DFT results

RPBE//rev-vdW-DF2 run on CHOH on the (0001) surface of ruthenium precovered with 11.8 fluorine atoms per nm², A = 1.02 nm² (remark: the same calculation in rev-vdW-DF2 missed its lab check on clean surfaces; an adsorbed state may be short-lived) finished: change in adsorption energy from the clean surface (positive if weaker) = 0.37 eV
r2SCAN+rVV10//rev-vdW-DF2 run on Mo(CO)₆ on the (321) surface of molybdenum precovered with 10.8 hydrogen atoms per nm², A = 1.67 nm² (remark: the same calculation in rev-vdW-DF2 missed its lab check on clean surfaces; it may split as it lands; an adsorbed state may be short-lived) finished: change in adsorption energy from the clean surface (positive if weaker) = 1.81 eV